Calculated properties

crystal, case, theory, remark, result
a-In-Zn-O (cation ratio In:Zn = 1:5), "Zn atom (bonded to 4 O; 3.97 Å from the defect) at an O vacancy holding one H (charge +1; as H on metal; the missing O was bonded to 4 Zn; nearest metals Zn at 1.9 Å, Zn at 1.9 Å, Zn at 2.1 Å, Zn at 2.6 Å and Zn at 3.2 Å)", DFT (r2SCAN), such values missed their lab check; a learned potential made the glass, electric quadrupole interaction constant C_Q(⁶⁷Zn) 20.5 MHz; quadrupole asymmetry parameter η 0.64
a-Ga-Zn-O (cation ratio Ga:Zn = 1:1), "Zn atom (bonded to 4 O; 3.63 Å from the defect) at an O vacancy (charge 0; the missing O was bonded to 1 Ga and 3 Zn; nearest metals Zn at 1.6 Å, Ga at 1.6 Å, Zn at 1.8 Å, Ga at 3.0 Å and Zn at 3.0 Å)", LAK on r2SCAN geometries, such values missed their lab check; a learned potential made the glass, electric quadrupole interaction constant C_Q(⁶⁷Zn) 15.2 MHz